First-principles data

pyrite-type NiS2 (Pa-3) was studied in r²SCAN shifted to the HSE06 gap, where its coefficient of direct absorption for 589 nm light equals 0.00 per μm and its η<sub>max</sub> of an ideal 0.5 μm thick solar cell (direct transitions only) equals 9.7 %.
Sc<sub>3</sub>Cu<sub>3</sub>Bi<sub>4</sub> (I-43d) was studied in r²SCAN shifted to the HSE06 gap, where its coefficient of direct absorption for 589 nm light equals 94 per μm and its η<sub>max</sub> of an ideal 0.5 μm thick solar cell (direct transitions only) equals 16.8 %.
Within r²SCAN+rVV10 shifted to the HSE06 gap, Ba2AuP (Fm-3m) is found to have a coefficient of direct absorption for 589 nm light of 46 per μm and a η<sub>max</sub> of an ideal 0.5 μm thick solar cell (direct transitions only) of 24.1 %.
Li<sub>6</sub>CrO<sub>5</sub>Br (I-4m2) was studied in r²SCAN+U shifted to the HSE06 gap, where its coefficient of direct absorption for 589 nm light equals 0.00 per μm and its η<sub>max</sub> of an ideal 0.5 μm thick solar cell (direct transitions only) equals 6.3 %.
Ba<sub>2</sub>SmRuO<sub>6</sub> (Fm-3m) was studied in r²SCAN shifted to the HSE06 gap, where its coefficient of direct absorption for 589 nm light equals 0.00 per μm and its η<sub>max</sub> of an ideal 0.5 μm thick solar cell (direct transitions only) equals 5.3 %.
Within r²SCAN+rVV10 shifted to the HSE06 gap, Rb2NaAmBr6 (Fm-3m) is found to have a coefficient of direct absorption for 589 nm light of 0.00 per μm and a η<sub>max</sub> of an ideal 0.5 μm thick solar cell (direct transitions only) of 5.3 %.
Within r²SCAN shifted to the HSE06 gap, TiCrFeAl (F-43m) is found to have a coefficient of direct absorption for 589 nm light of 4.5 per μm and a η<sub>max</sub> of an ideal 0.5 μm thick solar cell (direct transitions only) of 13.1 %.
Within r²SCAN+rVV10 shifted to the HSE06 gap, rock-salt SrTe (Fm-3m) is found to have a coefficient of direct absorption for 589 nm light of 0.00 per μm and a η<sub>max</sub> of an ideal 0.5 μm thick solar cell (direct transitions only) of 1.8 %.
Within r²SCAN shifted to the HSE06 gap, Rb<sub>2</sub>CuRhF<sub>6</sub> (Fm-3m) is found to have a coefficient of direct absorption for 589 nm light of 37 per μm and a η<sub>max</sub> of an ideal 0.5 μm thick solar cell (direct transitions only) of 20.7 %.
NpS2 (Fm-3m) was studied in r²SCAN shifted to the HSE06 gap, where its coefficient of direct absorption for 589 nm light equals 0.00 per μm and its η<sub>max</sub> of an ideal 0.5 μm thick solar cell (direct transitions only) equals 9.6 %.
LaCu<sub>3</sub>Fe<sub>4</sub>O<sub>12</sub> (Im-3) was studied in r²SCAN+U shifted to the HSE06 gap, where its coefficient of direct absorption for 589 nm light equals 0.00 per μm and its η<sub>max</sub> of an ideal 0.5 μm thick solar cell (direct transitions only) equals 19.7 %.
Within r²SCAN+rVV10 shifted to the HSE06 gap, rock salt lead polonide is found to have a coefficient of direct absorption for 589 nm light of 160 per μm and a η<sub>max</sub> of an ideal 0.5 μm thick solar cell (direct transitions only) of 18.5 %.
K<sub>3</sub>PoF (Pm-3m) was studied in r²SCAN+rVV10 shifted to the HSE06 gap, where its coefficient of direct absorption for 589 nm light equals 0.00 per μm and its η<sub>max</sub> of an ideal 0.5 μm thick solar cell (direct transitions only) equals 7.5 %.
HfRuTe (F-43m) was studied in r²SCAN shifted to the HSE06 gap, where its coefficient of direct absorption for 589 nm light equals 5.2 per μm and its η<sub>max</sub> of an ideal 0.5 μm thick solar cell (direct transitions only) equals 21.5 %.
KHgTlSe (F-43m) was studied in r²SCAN+rVV10 shifted to the HSE06 gap, where its coefficient of direct absorption for 589 nm light equals 17 per μm and its η<sub>max</sub> of an ideal 0.5 μm thick solar cell (direct transitions only) equals 28.7 %.
HfNiGe (F-43m) was studied in r²SCAN shifted to the HSE06 gap, where its coefficient of direct absorption for 589 nm light equals 45 per μm and its η<sub>max</sub> of an ideal 0.5 μm thick solar cell (direct transitions only) equals 8.4 %.